Computed values

1. ditantalum nitride (P-31m, #162), W diffusion via vacancies, Ta-site substitutional–vacancy pair, vacancy also on the Ta site: RPBE on r2SCAN geometries (remark: not checked against measurements; activation energies built on it missed their lab check) E<sub>m</sub> in the (001) plane 3.52 eV, upper-bound activation energy for migration in three dimensions 4.07 eV, highest transition-state energy among the impurity hops, referenced to the ground-state impurity–vacancy complex 3.52 eV
2. aqueous conversion of [BiCl4(H2O)2]⁻ (octahedral, singlet) to [BiCl4(H2O)]⁻ (square pyramidal, singlet), H₂O(l) used to balance the equation: LC-ωPBE-D3(BJ)/SMD//B3LYP-D4 with no outer waters (remark: not checked against measurements) ΔG⦵ at 25 °C -10.1 kJ mol⁻¹
3. Pca2₁ Hf<sub>0.5</sub>Zr<sub>0.5</sub>O<sub>2</sub> with 6.25% Sc on cation sites, compensated by vacancies on 1.56% of O sites, -1% biaxial strain relative to the polar phase's (001) plane, lowest-energy orientation for this phase, one Hf<sub>15</sub>Zr<sub>15</sub>Sc<sub>2</sub>O<sub>63</sub> SQS cell: r2SCAN+rVV10 volume per cation 33.05 Å^3, in-plane film stress, averaged over the two in-plane directions (tensile > 0) -4.8 GPa
4. zirconium nitride (Fm-3m, #225), single N vacancy at the cation-centred coherent (111) twin interface: PBEsol on r2SCAN geometries (remark: not checked against measurements; the reference site may not be converged) ΔE<sub>seg</sub> (site adjacent to the fault plane, nearest position, negative = segregation favored) -0.006 eV
5. β-silicon nitride, N-site As, N site type: 3 × Si at mean 1.74 Å, spin polarization 1 μB at q = -3 and 0 μB at q = -4: HISS (remark: it has rearranged away from the named sites; one charge is never the lowest (negative U); an unsure charge correction) mass-weighted lattice relaxation ΔQ between the -3 and -4 charge states 4.01 amu^½ Å, peak atomic displacement for the -3/-4 charge-state pair 0.37 Å
6. the aqueous conversion of [Sc(NO3)(H2O)5]²⁺ (pentagonal bipyramidal, singlet, ligand bound by 2 O) to [Sc(NO3)(H2O)7]²⁺ (square antiprismatic, singlet, ligand bound by 1 O), balanced by liquid water; ligand, in any protonation state: nitrate: LC-ωPBE-D3(BJ)/SMD//B3LYP-D4 with no outer waters (remark: not checked against measurements) ΔG⦵ at 25 °C 41.5 kJ mol⁻¹
7. silicon-rich a-SiN:H ([H] = 13 at.%, cell composition Si<sub>52</sub>N<sub>56</sub>H<sub>16</sub>), reaction Si-N + H2O → Si-OH + H-N of one molecule with one Si-N bond, at one 1.81 Å bond picked for a low product, with the attacked Si bonded to 1 H, 2 N and 1 Si, and the leaving N to 3 Si at angles of 107° and 133° to the bond: rev-vdW-DF2 on r2SCAN+rVV10 geometries (remark: barely checked against measurements; the glass is a bond-switching model; probably about 0.2 eV too low, to judge by coupled cluster on molecules) barrier height from the molecule's lowest-energy configuration adjacent to the bond 1.06 eV
8. fully strained Al<sub>0.25</sub>Ga<sub>0.75</sub>As on (001) GaAs, Ga atom (bonded to 4 As at 2.46 Å; 6.4 Å into the Al0.25Ga0.75As from the interface) in a stack: PBEsol ΔSCF on HSE06 geometries (remark: atoms' shifts narrowly missed their lab check; one small model of the interface; the alloy is an ordered stand-in; includes this model's interface dipole) Ga 2p chemical shift from the average binding energy in the bulk-like region of the GaAs 0.04 eV, initial-state contribution to the Ga 2p core-level shift relative to the mean line inside the GaAs 0.02 eV, core-hole screening contribution to the Ga 2p shift with respect to the average line in the interior of the GaAs 0.02 eV